DFT results

Calculations on the (02-21) surface of CoAlSi6 [R-3] (no spin) with DFT-r2SCAN yield a work function φ of 4.43 eV.
With DFT-r2SCAN, we obtain for a ReW(112) slab [P4/nmm, No. 129] a work function φ of 4.23 eV.
With DFT-r2SCAN, we obtain for the (210) surface of Ta2BeB2 [P4/mbm] a work function φ of 4.81 eV.
Calculations on a ScTbSe2(31-1) slab [C2/m, No. 12] with DFT-r2SCAN yield a work function φ of 2.55 eV.
With r2SCAN+rVV10, we obtain for the (0001) surface of Ca2PtInGaAs3 [P-6m2] a work function φ of 4.16 eV.
With DFT-PBEsol, we obtain for a Ru6Zr2B(311) slab [Fm-3m, No. 225] a work function φ of 4.26 eV.
With DFT-r2SCAN, we obtain for a beta-Ir2PrSi2(112) slab a work function φ of 4.00 eV.
With r2SCAN+rVV10, we obtain for a Bi3Se4(0001) slab [R-3m, No. 166] a work function φ of 4.68 eV.
With DFT-r2SCAN, we obtain for a NiCo3(111) slab [Pm-3m, No. 221] a work function φ of 4.98 eV.
With DFT-r2SCAN, we obtain for a L12 scandium trialuminide(110) slab [Pm-3m, No. 221] a work function φ of 4.00 eV.
Calculations on the (01-12) surface of W2B3 [R-3m] with r2SCAN+rVV10 yield a work function φ of 5.10 eV.
With DFT-PBEsol, we obtain for a V3NbO(111) slab [P4/mmm, No. 123] a work function φ of 3.66 eV.
With r2SCAN+rVV10, we obtain for the (111) surface of Y2BiTe3 [P-4m2] a work function φ of 4.30 eV.
Calculations on a Zr6ON2(112) slab [Pnnm, No. 58] with DFT-r2SCAN yield a work function φ of 3.37 eV.
With DFT-r2SCAN, we obtain for a Pd4BaSb4(100) slab [I4/m, No. 87] a work function φ of 4.30 eV.
Calculations on the (11-20) surface of YRu3B2 [P6/mmm] with r2SCAN+rVV10 yield a work function φ of 4.04 eV.
Calculations on a ZrSc2N2Se(01-12) slab [P-3m1, No. 164] with DFT-r2SCAN yield a work function φ of 2.60 eV.
With DFT-r2SCAN, we obtain for an AlCu4Si(11-20) slab [P3m1, No. 156] a work function φ of 4.75 eV.
Calculations on a L12 PtCo3(211) slab with DFT-r2SCAN yield a work function φ of 4.70 eV.
With DFT-PBEsol, we obtain for a Mg3SiN(310) slab [Pm-3m, No. 221] a work function φ of 3.55 eV.
With r2SCAN+rVV10, we obtain for an InAgAc2(111) slab [Fm-3m, No. 225] a work function φ of 2.89 eV.
Calculations on a SnAu2(01-11) slab [P-3m1, No. 164] with r2SCAN+rVV10 yield a work function φ of 4.64 eV.
Calculations on a ThCr2Si2-type Co2TlS2(001) slab with DFT-r2SCAN yield a work function φ of 3.32 eV.
Calculations on a Zr2Sc4Si3B3Se3(10-10) slab [P-62m, No. 189] with DFT-r2SCAN yield a work function φ of 3.83 eV.
Calculations on the (221) surface of Fe2NiPt [P4/mmm] with DFT-r2SCAN yield a work function φ of 4.55 eV.
Calculations on an AlNiSi(311) slab [Cmce, No. 64] (no spin) with DFT-r2SCAN yield a work function φ of 4.59 eV.
With DFT-r2SCAN, we obtain for a GaNi3B(100) slab [Pm-3m, No. 221] (no spin) a work function φ of 4.93 eV.
With DFT-r2SCAN, we obtain for a GaRhMg(0001) slab [P-3m1, No. 164] a work function φ of 3.33 eV.
With r2SCAN+rVV10, we obtain for the (110) surface of Sn3SbAs2 [I4/mmm] a work function φ of 4.29 eV.
Calculations on the (10-1) surface of Sc6N5 [C2/m] with DFT-r2SCAN yield a work function φ of 2.50 eV.
Calculations on a HgScHo(201) slab [Pnma, No. 62] with DFT-r2SCAN yield a work function φ of 3.30 eV.
Calculations on a Nb2Ta5(11-22) slab [P6/mmm, No. 191] with DFT-r2SCAN yield a work function φ of 3.81 eV.